Ba2NaOsO6 (Fm-3m); PBE; maximum local spin moment 0.249 μB